Computed values

orthorhombic NNiZr3 (space group #63); r2SCAN meta-GGA; shear modulus μ 85 GPa; Young's modulus of elasticity 217 GPa
monoclinic CrFeO6Y2 (space group #14), (211) facet; r²SCAN+U; γ_surf 1.53 J m⁻²
monoclinic lead metaniobate (space group #15); r2SCAN meta-GGA; ΔH_f -2.61 eV/atom
Mg2In2Te5 (space group C2), (20-1) surface; r2SCAN meta-GGA; γ_surf 0.37 J m⁻²
hexagonal HSb3Si3Zr10 (space group #189), spin polarisation off; r2SCAN meta-GGA; ΔH_f -0.78 eV/atom
monoclinic IrO6Sr2Ta (space group #12), (40-1) facet; r2SCAN meta-GGA; γ_surf 1.58 J m⁻²
tetragonal ordered Mg0.25Hg0.25Zn0.5Se (space group #121); DD-r²SCANH with spin-orbit coupling; calculated bandgap 2.21 eV
SrCr2O4 (space group Pmmn); r2SCAN meta-GGA; total magnetic moment per atom 0.00 μ_B/atom